Task: estimate the PBEsol result for KAgPCl6 [C2].
Answer: electronic density of states near the Fermi level (within about 0.2 eV) 0.326 states/eV per atom